Simulation summary

compound & symmetry & case & functional & remark & result \\
\hline
vapor-phase elimination of atomic F from SeF5 to give SeF4 & - & - & r²SCAN-D4//ωB97X-D3(BJ) & not checked against measurements & bond dissociation energy D_0 1.54 eV \\
tetragonal (P42/nmc) Hf0.5Zr0.5O2 with La on 6.25% of the cation sites and compensating vacancies on 1.56% of the O sites & - & clamped to the polar phase's (111) plane at 0% biaxial strain, in its own lowest orientation, one quasi-random Hf15Zr15La2O63 cell & r²SCAN+rVV10 & the tetragonal cell is distorted, and is tetragonal only on average & CN_eff(La) 7.1; mean bond length around La 2.425 Å; CN_eff(Hf) 6.4; mean bond length around Hf 2.127 Å; CN_eff(Zr) 6.7; mean bond length around Zr 2.158 Å \\
N dangling bond with three Ga back bonds close to the interface of Al2SiO5 on (0001) GaN & - & 1.1 Å into the GaN from interface 2, the N face, (000-1), of GaN against Al2SiO5, total charge 0, reaction: N• + H2 → N-H + H & DFT-HSE06 & one path at one site in one model; the released atom ends up bonded, not free; a doubtful saddle; no saddle lies above both ends; not checked against measurements & reverse reaction barrier 0.97 eV \\
reaction RuCp2(g) → Ru(s) + 5 C2H2(g) & - & - & r²SCAN+rVV10//rev-vdW-DF2 & this method missed its lab check, putting depositions too far uphill & reaction energy without zero-point or thermal corrections 11.19 eV; reaction Gibbs energy at 200 °C with all gaseous species at partial pressures of 1 bar 7.36 eV; reaction Gibbs energy at 300 °C with all gaseous species at partial pressures of 1 bar 6.65 eV; reaction Gibbs energy at 400 °C with all gaseous species at partial pressures of 1 bar 5.94 eV \\
Pd at an Ta site in a-Ta4N5 & - & mean across local environments, one per site & RPBE on r²SCAN geometries & not checked against measurements; a learned potential made the glass; sites were chosen for an easy hop of the host's atom & hopping barrier to a neighbouring vacant Ta site 0.82 eV \\
SiHF2(SiH3) + H2O → SiHF2(OH) + SiH4 (in water) & - & 1 molar in pure water, molecules treated as undissociated, explicit solvent omitted & ωB97M-V/SMD//B3LYP-D4 & checked against only a few measurements & reaction free energy at 25 °C -135.7 kJ/mol; electronic reaction energy -121.0 kJ/mol \\
gaseous NF2⁻ & - & singlet, anion of: nitrogen difluoride & PBE0-D3(BJ)//ωB97X-D3(BJ) & - & electronic energy of the triplet state with respect to the singlet state 0.20 eV \\
amorphous InGaZnO4 (cooled at 3 K/ps) & - & In atom (bonded to 5 O; to 6 O without the defect; 2.51 Å from the defect) at interstitial H (charge -1; as a hydroxyl; nearest metals Ga at 2.2 Å, In at 2.5 Å, Zn at 2.6 Å, Ga at 2.7 Å and Ga at 2.8 Å) & LAK on r²SCAN geometries & such values missed their lab check, which had only other elements; a learned potential made the glass; it may ionize in a larger cell; metals trap two of the electrons, and in HSE06 such forms are almost never as stable as charge +1; includes a lasting rearrangement of the glass & ¹¹⁵In quadrupole coupling C_Q (eQV_zz/h) 246 MHz \\
substitutionally Ge-doped Σ5 (210)[001] symmetric tilt GB in fcc Cu & - & one Ge per 0.14 nm² of grain boundary, 0 K tensile test along the boundary normal without Poisson contraction, 30-site bicrystal, smallest width 3.6 Å, boundary separation 12 Å, strain referenced to the pristine bicrystal length, tensile positive & RPBE & - & normal stress at 0% strain -2.8 GPa; normal stress at 3% strain 2.0 GPa; normal stress at 6% strain 5.9 GPa; normal stress at 9% strain 8.9 GPa; normal stress at 12% strain 10.6 GPa; normal stress at 12.75% strain 10.8 GPa \\
(100) slab in vacuum with 6 cation layers cleaved from bulk θ-Al2O3 (space group C2/m) & - & indexed on a 11.8 × 2.9 × 5.6 Å cell, 2×1 cell, with 1 × (O replaced by 2 F) on each face per 33 Å² cell & one-shot HSE06 on r²SCAN+rVV10 orbitals and geometries & not checked against measurements; the k-mesh can miss a band edge & mean electron affinity χ of the two faces, referenced to the bulk conduction band minimum 3.68 eV \\
the gas-phase reaction YF → Y + F & - & - & a collision-limit estimate on ωB97M(2)//PBE0-D3(BJ) & not checked against measurements & maximum possible log10 k∞ at 200 °C, k∞ in s⁻¹ -59.0; maximum possible log10 k∞ at 300 °C, k∞ in s⁻¹ -46.0; maximum possible log10 k∞ at 400 °C, k∞ in s⁻¹ -36.8 \\
gas-phase ligand-exchange reaction NbBr5 + SiH2Cl2 → NbBr4Cl + SiH2BrCl & - & - & ωB97X-D3(BJ) & - & first reactant's reacting Nb–Br bond length 2.45 Å; Mayer bond order (MBO) of the reactive Nb–Br bond in the first reactant 1.16; Nb Hirshfeld charge (first reactant) 0.61 e; R_Si–Cl (reacting bond in reactant 2) 2.04 Å; Mayer bond order of the second reactant's reacting silicon–chlorine bond 1.18; q(Si) (Hirshfeld, second reactant) 0.35 e \\
3-layer stack of WSi2N4 in AbBcBbA CaAbAaC AcCbCcA stacking & - & anion positions in capital letters, lowest atomic plane first & optB86b-vdW & not checked against measurements & change in average atomic-site electrostatic potential from layer 1 to layer 2 (numbered from the bottom up) -132.4 mV; change in average atomic-site electrostatic potential from layer 2 to layer 3 (numbered from the bottom up) -3.9 mV \\
amorphous SiO2 surface with an OH density of 4.1 nm⁻² & - & diethyl disulfide adsorbed, 1.45 nm² supercell, gas pressure 10 Pa & transition-state theory on optB88-vdW//r²SCAN+rVV10 & not checked against measurements; one patch of a glass that a learned potential made; the slab has a lower form & log10 of the fractional coverage of physisorbed or chemisorbed intact molecules in equilibrium with the gas at 250 °C, not counting reactions -1.4 \\
reaction MoCp(CO)* → Mo(CO)* + (Cp)* on Mo(321) & - & - & harmonic transition-state theory on rev-vdW-DF2 & this method missed its lab check on barriers; the barrier may be far too high, as the path may not begin at the reactant's lowest pose; DFT didn't follow the whole path & log10 k_fwd (s⁻¹) at 200 °C 5.0; log10 k_fwd (s⁻¹) at 300 °C 6.4; log10 k_fwd (s⁻¹) at 400 °C 7.4; log10 of the reverse rate coefficient in s⁻¹ per surface site at 300 °C, for unit coverages of the reacting species 6.9 \\
dissociative electron attachment to gas-phase GeHF2 yielding F⁻ and GeHF & - & - & PBE0-D3(BJ)//ωB97X-D3(BJ) & not checked against measurements & thermodynamic threshold (T = 0 K) 0.60 eV \\
H-passivated Si(001)-2×1, except at the reaction site, with a single C atom in the closest non-bonded top-layer site of the same type & - & reaction Si2H6(g) → SiH3* + SiH3* (dissociative adsorption) at the two atoms of one dimer (bare Si and bare Si), surface supercell of 2.36 nm² & rev-vdW-DF2//r²SCAN+rVV10 & r2SCAN+rVV10 missed its lab check on barriers & activation barrier relative to the adsorbed state 0.39 eV; ΔETS with reactants at infinite separation as reference 0.00 eV; activation energy of the reverse reaction 2.46 eV; overall energy barrier (largest rise from any state to a later one) 0.39 eV \\
diamond cubic Si & Fd-3m & interstitial N next to interstitial O, charge -1, atom: O with 2 Si at 1.64 to 1.65 Å, part of the defect & PBEsol ΔSCF on r²SCAN geometries & such values missed their lab check; one k-point can split like atoms by about 0.3 eV & O 1s core-level binding energy shift relative to interstitial O in charge state 0 0.04 eV \\
near-interface Si dangling bond with three C back-bonds at Al2O3/4H-SiC(0001) & - & 0.9 Å into the 4H-SiC from interface 1, the Si face, (0001), of 4H-SiC against Al2O3, total charge 0, reaction: Si• + H2 → Si-H + H & DFT-HSE06 & one path at one site in one model; this method missed its lab check & energy of the initial state with respect to the neutral dangling bond plus free H2 0.92 eV; reaction energy ΔEr with non-interacting reactants and non-interacting products 0.79 eV \\
gas-phase ReS homolysis to Re and S & - & - & PBE0-D3(BJ)//ωB97X-D3(BJ) & not checked against measurements; a ground state's spin is unsure & bond dissociation energy D_0 4.11 eV \\
splitting of chemisorbed CH2 into adsorbed CH and a hydrogen adatom on Si-terminated NiSi2(111) & - & - & RPBE//rev-vdW-DF2 & not checked against measurements & ΔE of reaction with adsorbates at infinite separation 0.48 eV \\
zinc blende GeSi & - & Fe_Ge, each chemical potential set to the energy per atom of the pure element & r²SCAN with HSE06 band edges & not checked against measurements & midgap formation energy 2.37 eV; most stable charge state with the Fermi level at midgap 0.00 e \\
the reaction Al(C2H5)3* → Al(C2H5)2* + C2H5* on Al/Sc-terminated Al3Sc(111) precovered with 16.4 Al per nm² & - & 1.16 nm² cell & harmonic transition-state theory on optB88-vdW//rev-vdW-DF2 & the same calculation in rev-vdW-DF2 missed its lab check on clean surfaces' barriers; the surface itself rearranges; an adsorbed state may be short-lived; may be too fast, as any rise to the separated fragments isn't counted & log10 k_fwd (s⁻¹) at 200 °C 8.9; log10 k_fwd (s⁻¹) at 300 °C 9.6; log10 k_fwd (s⁻¹) at 400 °C 10.1 \\
aminated monoclinic HfO2(001), with 3.8 bridging NH2 and 3.8 bridging OH per nm² & - & reaction N-H* + MoO2Cl2 → N-MoO2Cl* + HCl (first ligand exchange), surface supercell of 1.06 nm² & r²SCAN+rVV10 & - & Mo–N distance for the bond formed in the reaction, in the product 1.96 Å \\
an isolated pair of neutral Si and Ar atoms & - & lowest electronic state found, head-on collision, by centre-of-mass energy & scalar-relativistic Hartree-Fock & not checked against measurements & minimum approach distance at an energy of 1 eV 2.241 Å; minimum approach distance at an energy of 3 eV 1.876 Å; minimum approach distance at an energy of 10 eV 1.532 Å; minimum approach distance at an energy of 30 eV 1.252 Å; minimum approach distance at an energy of 100 eV 0.948 Å; minimum approach distance at an energy of 300 eV 0.654 Å \\
dissociative electron attachment to gas-phase BFCl2 yielding Cl⁻ and BFCl & - & - & B2GP-PLYP-D3(BJ)//ωB97X-D3(BJ) & not checked against measurements & thermodynamic threshold (T = 0 K) 1.57 eV \\
diamond-cubic Ge & Fd-3m & interstitial Cr & DFT-HSE06 & a lower state may be missing; a further charge may be stable; this method missed its lab check & upper limit of the stable charge-state range 1 e; lowest thermodynamically stable charge state 0.00 e \\
amorphous In-Ga-Zn oxide (In:Ga:Zn = 3:1:2) & - & O atom (bonded to 2 In and 2 Zn; 3.37 Å from the defect) (the higher in shift of 2 such) at an O vacancy holding one H (charge +1; as H on metal; the missing O was bonded to 3 In; nearest metals In at 2.1 Å, In at 2.2 Å, In at 2.6 Å, Zn at 3.3 Å and Zn at 3.5 Å) & DFT-r2SCAN & not checked against measurements; a learned potential made the glass; without the cell's charged background, about 0.2 eV higher per unit of positive charge; with the core hole its sign may differ & initial-state chemical shift of the O 1s binding energy from its mean in the defect-free film 0.36 eV; O 1s binding energy shift without final-state effects, relative to the same atom in the absence of the defect 0.00 eV \\
cubic C & Fd-3m, no. 227 & Sc_C, net charge -1 e & DFT-r2SCAN & - & Sc-C bond length (4 nearest C atoms) 1.90 Å; radial force constant kr between Sc and each of its 4 nearest C neighbours 27.8 eV/Å² \\
gas-phase dissociative ionization e⁻ + GeCl3(OEt) → GeCl2(OEt) + Cl⁺ + 2 e⁻ & - & - & r²SCAN-D4//ωB97X-D3(BJ) & not checked against measurements & thermodynamic threshold (T = 0 K) 16.81 eV \\
gas-phase reaction Sb(NMe2)2 → Sb(NMe2) + NMe2 & - & - & a collision-limit estimate on CCSD(T)//PBE0-D3(BJ) & not checked against measurements; a ground state's spin is unsure & maximum possible log10 k∞ at 200 °C, k∞ in s⁻¹ -3.2; maximum possible log10 k∞ at 300 °C, k∞ in s⁻¹ 0.7; maximum possible log10 k∞ at 400 °C, k∞ in s⁻¹ 3.5 \\
H abstraction from adsorbed cyclo[CH2CH2CH2CHCH] giving adsorbed cyclo[CH2CH2CHCHCH] and adsorbed H on Ru/Si-terminated CsCl-type RuSi(110) & - & - & harmonic transition-state theory on optB88-vdW//rev-vdW-DF2 & the same calculation in rev-vdW-DF2 missed its lab check on barriers & log10 k_fwd (s⁻¹) at 200 °C 2.9; log10 k_fwd (s⁻¹) at 300 °C 4.6; log10 k_fwd (s⁻¹) at 400 °C 5.9; log10 of the reverse rate coefficient in s⁻¹ per surface site at 300 °C, for unit coverages of the reacting species 7.5; log10 of the reactive sticking probability at 300 °C -4.6 \\